- Cd$_3$GaSbTe$_3$ (R3m): r2SCAN+D3 density 5.74 g cm⁻³, energy relative to competing phases 33 meV per atom
- calcium holmium sulfide CaHo$_2$S$_4$ (I$\bar{4}$2d), ISPIN = 1: DFT (PBE) atomic volume 20.8 Å³ per atom
- Rb$_2$PbBr$_2$Cl$_4$ (I4/mmm): HSE06 hybrid DFT calculated bandgap 1.67 eV
- rhombohedral Tb-Pd-Pt-Cd compound TbPd3PtCd3 (R-3m): r2SCAN meta-GGA atomic volume 17.9 Å³ per atom
- potassium cadmium arsenide KCdAs (P$\bar{6}$m2): HSEsol calculated E$_g$ (direct) 0.46 eV, density 4.22 g cm⁻³, energy relative to competing phases 52 meV per atom
- potassium barium magnesium antimonide K$_2$BaMgSb$_2$ (Pmc2$_1$): HSE06 hybrid DFT calculated bandgap 1.15 eV
- BiZnO2Cl (P21/m): HSE06+D3 net spin moment 0.00 Bohr magnetons per atom
- beryllium palladium fluoride BePdF$_6$ (P$\bar{1}$): r2SCAN+rVV10 bulk modulus B 38 GPa
- ScTiWReC$_4$ (P3m1): r2SCAN meta-GGA atomic volume 10.4 Å³ per atom
- intermetallic Mn$_3$FeIr$_6$ (P4/mmm): r2SCAN meta-GGA atomic volume 13.6 Å³ per atom
- lithium silver indium sulfide LiAgIn$_2$S$_4$ (Pc): HSE06 hybrid DFT calculated bandgap 2.44 eV
- scandium cobalt carbide ScCoC (P4$_2$/mmc): r2SCAN meta-GGA net spin moment 0.00 Bohr magnetons per atom
- rubidium manganese fluoride RbMn$_2$F$_8$ (P2/m): r2SCAN+U atomic volume 16.3 Å³ per atom
- C$_2$HN$_3$Cl$_4$ (P2$_1$/m): r2SCAN+D3 calculated E$_g$ (direct) 3.86 eV
- HgIBr (Pnma): r2SCAN+D4 formation enthalpy -0.44 eV per atom
- barium magnesium germanide BaMg$_4$Ge$_2$ (P4$_2$/mnm): r2SCAN meta-GGA density 3.72 g cm⁻³, energy relative to competing phases 43 meV per atom, cohesive energy per atom 2.76 eV per atom, D(E$_F$) 0.36 per eV per atom
- magnesite (MgCO3) (R-3c): DD-RSH-CAM calculated DD-RSH-CAM E$_g$(min. direct) − E$_g$(fundamental) 0.39 eV
- copper iron oxide CuFe$_3$O$_6$ (R3): r2SCAN meta-GGA net spin moment 0.30 Bohr magnetons per atom
- Ag$_3$NiSbO$_5$ (C2/m): r2SCAN meta-GGA (remark: the magnetic order is undecided) largest atomic magnetic moment 1.64 Bohr magnetons, magnetization 0.17 T, magnitude of the spin polarization at the Fermi level 4 %, energy advantage of parallel spin alignment over the best alternative arrangement -1 meV per magnetic atom
- KPdRhF6 (P4mm): r2SCAN meta-GGA calculated bandgap 0.00 eV
- Li2AgF6 (P42/mnm), compare: mixture: RPBE RPBE equilibrium volume 12.98 Å³ per atom, RPBE formation energy -1.731 eV per atom, maximum local magnetic moment (RPBE) 0.32 Bohr magnetons
- lithium manganese gallium antimonide Li$_4$MnGaSb$_3$ (Pmmn): r2SCAN+rVV10 net spin moment 0.00 Bohr magnetons per atom
- intermetallic HfPdAl (Pnma): r2SCAN meta-GGA net spin moment 0.00 Bohr magnetons per atom
- orthorhombic SnFeO2F2 (Pmn2_1): r2SCAN+U largest atomic magnetic moment 3.42 Bohr magnetons, magnetization 0.00 T, energy advantage of parallel spin alignment over the best alternative arrangement -10 meV per magnetic atom
- SrTcAsF (P4/nmm): r2SCAN meta-GGA formation enthalpy -2.00 eV per atom
- vanadium cobalt hydride VCoH (Pmma): r2SCAN meta-GGA formation enthalpy -0.14 eV per atom
- palladium tin sulfide PdSnS$_2$ (C2/c): r2SCAN+rVV10 net spin moment 0.00 Bohr magnetons per atom
- sodium silver oxide NaAgO$_2$ (P2$_1$/c): r2SCAN meta-GGA atomic volume 12.9 Å³ per atom
- Heusler ScPt$_2$Al: DFT (PBEsol) atomic volume 15.8 Å³ per atom
- BeZr$_2$N$_3$F (P2$_1$): r2SCAN meta-GGA formation enthalpy -1.99 eV per atom
- RbZn2(BO3)F2 (R32): r2SCAN+rVV10 atomic volume 12.9 Å³ per atom
- Li$_2$GeAs$_2$ (C2/c): r2SCAN meta-GGA net spin moment 0.00 Bohr magnetons per atom